Calculated properties

α-cristobalite SiO₂(101) surface with 4.9 single silanol groups per nm², band of the rock of CH3 bonded to Si (mixed with the antisymmetric Si-C stretch of CH3 bonded to Si; motion of the slab's own bonds; the 3rd highest in wavenumber of 3 such; 2 modes per cell) at the reacting site before the step O-SiMe3* + SiH(NMe2)3 → O-SiH(NMe2)2* + SiMe3(NMe2) (earlier: SiMe3(NMe2) binds at O-H and loses NMe2 as HNMe2), 1.6 nm² cell by rev-vdW-DF2 (remark: not checked against measurements; less sure, as it couples to atoms that were held) → per-cell infrared absorption intensity for light polarized normal to the surface 0.2 km/mol